HSE predicts that NiAu5 [P4/mmm] (keeping the Pt5Ni lattice) (remark: without LO-TO splitting) has a highest zone-center phonon of 266 cm⁻¹.
GGA-PBEsol gives RbBaHgAs [F-43m] a hole mass (harmonic mean over directions) of 0.381 m_e, a shear modulus (Hill average) of 16.45 GPa, a Young's modulus (Hill average) of 41.28 GPa, an elastic constant C11 of 45.49 GPa and an elastic constant C12 of 19.25 GPa.
TM gives TiNaK2OF5 [I4mm] (remark: doubtful: the cell isn't fully relaxed) a formation energy of -3.13 eV per atom.
optB88-vdW predicts that HfTiSe2Te2 [P2/m] (-2% uniaxial strain along [010]) has a density of states within about 0.2 eV of the Fermi level of 0.281 states/eV per atom, an energy relative to the unstrained cell of 2.697 meV/atom and a uniaxial stress, positive in tension of -1.585 GPa.
TM gives Zn2LaMg2 [I4/mmm] ((110) biaxial strain, ε = -1%) (remark: doubtful: the cell isn't fully relaxed) a volume of 22.0 Å³ per atom.
PET-OMat-S (machine-learned potential) gives GaB4P4Sb [I-4] a lowest optical phonon at the zone centre (negative if imaginary) of 161.6 cm⁻¹, a mean lattice thermal conductivity at 300 K of 73.19 W/(m K), a lattice thermal conductivity across the c axis at 300 K of 70.76 W/(m K), a lattice thermal conductivity along the c axis at 300 K of 78.04 W/(m K) and a mean lattice thermal conductivity at 300 K with a single isotope of each element of 77.21 W/(m K).
optB88-vdW gives ZnPd6Y [P4/mmm] (remark: doubtful: it includes the strain energy of another functional's geometry) a formation energy of -0.58 eV per atom.
r²SCAN predicts that MoAs2 [Cmc21] has a density of 7.957 g/cm³, a mean distance to the nearest neighbour of 2.466 Å, a lattice constant a of 3.276 Å, a lattice constant b of 11.77 Å, a lattice constant c of 5.321 Å and a shortest distance from Mo to another atom of 2.589 Å.
GGA-PBEsol predicts that Au5SiP [P4/mmm] has a volume of 17.3 Å³ per atom.
PET-OMAD-S (machine-learned potential) gives AlSiCN [P3m1] a formation energy of -0.85 eV per atom.
HSE gives InCu3 [I4/mmm] a lowest optical phonon at the zone centre (negative if imaginary) of 106.5 cm⁻¹.
PBE0 predicts that monoclinic Cu2SiS3 [Cc] (+1.2% uniaxial strain parallel to [001]) has a volume of 17.9 Å³ per atom.